According to HSE06 ΔSCF on r2SCAN+rVV10 geometries, a C atom (in a molecule with no bond to the surface; bonded to 2 H, C and P) of intact adsorbed BuPO3H2 on non-crystalline SiO2 carrying 4.1 OH per nm² of surface (adsorbed at a surface density of 0.69 × 10¹⁴ per cm²) (remark: not checked against measurements; one small patch, and a learned potential made the glass; the surface is metastable, as it has a lower form) has a core-level C 1s binding-energy shift (relative to C bonded to 2 H, C and P in gaseous BuPO3H2) of -0.42 eV.